{"formula": "β-Si₃N₄(0001) surface with 6.0 NH₂/nm² and 6.0 NH/nm²", "case": "reaction N-SiH2Cl* + H → N-SiHCl* + H2 (hydrogen abstraction by a radical; following N-H* + SiH2Cl2 → N-SiH2Cl* + HCl; the grafted Si is bonded to one NH of the surface), slab model with a 1.50 nm² lateral cell", "xc": "transition-state theory on ωB97M-V//r2SCAN+rVV10", "remark": "not checked against measurements", "log10 of the reaction rate per free site in s⁻¹ from the gas at 1 Torr and 100 °C": 3.7, "log10 of the reaction rate per free site in s⁻¹ from the gas at 1 Torr and 200 °C": 4.2, "log10 of the reaction rate per free site in s⁻¹ from the gas at 1 Torr and 300 °C": 4.4, "log10 of the reaction rate per free site in s⁻¹ from the gas at 1 Torr and 400 °C": 4.6}
{"formula": "H-covered Si(111) with one adatom bound to each topmost Si", "case": "etch step (*Si)SiH2(OH) + HCl(g) → *SiH + SiH2Cl(OH)(g) (HCl breaking the last Si-Si back bond), simulation box with 1.15 nm² in-plane area", "xc": "transition-state theory on r2SCAN+rVV10", "remark": "this method missed its lab check on barriers", "log10 of the reaction rate per free site in s⁻¹ from the gas phase at 1 Torr and 25 °C": -15.9, "log10 of the reaction rate per free site in s⁻¹ from the gas phase at 1 Torr and 250 °C": -8.2, "log10 of the reaction rate per free site in s⁻¹ from the gas phase at 1 Torr and 600 °C": -3.9, "log10 of the rate constant in s⁻¹ for reaction from the adsorbed state at 25 °C": -11.0, "log10 of the rate constant in s⁻¹ for reaction from the adsorbed state at 250 °C": -1.3, "log10 of the rate constant in s⁻¹ for reaction from the adsorbed state at 600 °C": 3.8}
{"formula": "bare α-quartz SiO2(0001), closed by siloxane bridges", "case": "etch step (*O)4Si + HF(g) → (*O)3SiF + *OH (HF breaking the Si-O back bond), periodic surface cell, 1.44 nm² in area", "xc": "transition-state theory on ωB97M-V//r2SCAN+rVV10", "remark": "r2SCAN+rVV10 missed its lab check on barriers; a higher saddle may lie on the way", "log10 of the reaction rate per free site (s⁻¹) from the gas at 1 Torr and 25 °C": -24.6, "log10 of the reaction rate per free site (s⁻¹) from the gas at 1 Torr and 250 °C": -13.2, "log10 of the reaction rate per free site (s⁻¹) from the gas at 1 Torr and 600 °C": -7.0, "log10 of the rate constant (s⁻¹) from the adsorbed state at 25 °C": -18.8, "log10 of the rate constant (s⁻¹) from the adsorbed state at 250 °C": -6.1}
{"formula": "Si₀.₅Ge₀.₅(100)-(2×1) with its dimer atoms each bearing one H", "case": "etch step (*Ge)2(*SiH)GeH + H2O(g) → (*Ge)(*SiH)GeH(OH) + *GeH (H2O breaking the Ge-Ge back bond), periodic surface cell, 1.22 nm² in area", "xc": "transition-state theory on rev-vdW-DF2//r2SCAN+rVV10", "remark": "r2SCAN+rVV10 missed its lab check on barriers; one random arrangement of the alloy", "log10 of the reaction rate per free site (s⁻¹) from the gas at 1 Torr and 25 °C": -19.6, "log10 of the reaction rate per free site (s⁻¹) from the gas at 1 Torr and 250 °C": -10.2, "log10 of the reaction rate per free site (s⁻¹) from the gas at 1 Torr and 600 °C": -5.0, "log10 of the rate constant (s⁻¹) from the adsorbed state at 25 °C": -13.3, "log10 of the rate constant (s⁻¹) from the adsorbed state at 250 °C": -2.9}
{"formula": "otherwise hydrogen-covered (000-1) face of 4H-SiC with bilayer steps", "case": "reaction CH3Cl(g) → CH3* + Cl* (dissociative adsorption; CH3 goes to the Si atom and Cl to the C atom) at an atom of a step's edge and the lower terrace's nearest (bare Si and bare C), slab model with a 2.62 nm² lateral cell", "xc": "transition-state theory on RPBE//r2SCAN+rVV10", "remark": "r2SCAN+rVV10 missed its lab check on barriers; a lower path may exist", "log10 of the reaction rate per free site in s⁻¹ from the gas at 1 Torr and 1100 °C": -0.3, "log10 of the reaction rate per free site in s⁻¹ from the gas at 1 Torr and 1350 °C": 0.2, "log10 of the reaction rate per free site in s⁻¹ from the gas at 1 Torr and 1600 °C": 0.5}
{"formula": "clean Ge(001)-2×1 at an in-plane strain of −3.0%", "case": "reaction Ge2H6(g) → GeH3* + GeH3* (dissociative adsorption; the two halves go to facing atoms of two dimer rows) at whichever two nearby dimer atoms give the lowest path (bare Ge and bare Ge), slab model with a 2.41 nm² lateral cell", "xc": "transition-state theory on r2SCAN+rVV10", "remark": "this method missed its lab check on barriers", "log10 of the reaction rate per free site in s⁻¹ from the gas at 1 Torr and 300 °C": 0.7, "log10 of the reaction rate per free site in s⁻¹ from the gas at 1 Torr and 400 °C": 0.8, "log10 of the reaction rate per free site in s⁻¹ from the gas at 1 Torr and 500 °C": 0.9, "log10 of the rate constant in s⁻¹ from the adsorbed state at 300 °C": 6.7, "log10 of the rate constant in s⁻¹ from the adsorbed state at 400 °C": 7.6, "log10 of the rate constant in s⁻¹ from the adsorbed state at 500 °C": 8.2}
{"formula": "bare α-Al2O3(0001)", "case": "reaction H2 → H* + H* (dissociative adsorption), 1.37 nm² cell", "xc": "transition-state theory on HSE06-D3(BJ)//r2SCAN+rVV10", "remark": "r2SCAN+rVV10 missed its lab check on barriers", "log10 of the reaction rate per free site in s⁻¹ from the gas at 1 Torr and 100 °C": -3.9, "log10 of the reaction rate per free site in s⁻¹ from the gas at 1 Torr and 200 °C": -2.4, "log10 of the reaction rate per free site in s⁻¹ from the gas at 1 Torr and 300 °C": -1.3, "log10 of the reaction rate per free site in s⁻¹ from the gas at 1 Torr and 400 °C": -0.6, "log10 of the rate constant in s⁻¹ from the adsorbed state at 100 °C": 1.8, "log10 of the rate constant in s⁻¹ from the adsorbed state at 200 °C": 3.9}
{"formula": "hydroxylated bixbyite In₂O₃(111) surface with a bridging OH density of 3.4 nm⁻²", "case": "reaction O-H* + ZnMe2 → O-ZnMe* + CH4 (first ligand exchange), slab model with a 1.78 nm² lateral cell", "xc": "transition-state theory on rev-vdW-DF2//r2SCAN+rVV10", "remark": "r2SCAN+rVV10 missed its lab check on barriers", "log10 of the reaction rate per free site in s⁻¹ from the gas at 1 Torr and 100 °C": 2.4, "log10 of the reaction rate per free site in s⁻¹ from the gas at 1 Torr and 200 °C": 2.3, "log10 of the reaction rate per free site in s⁻¹ from the gas at 1 Torr and 300 °C": 2.2, "log10 of the reaction rate per free site in s⁻¹ from the gas at 1 Torr and 400 °C": 2.2, "log₁₀ of the first-order rate constant for crossing the barrier from an intermediate, in s⁻¹, at 100 °C": 4.0, "log₁₀ of the first-order rate constant for crossing the barrier from an intermediate, in s⁻¹, at 200 °C": 6.0}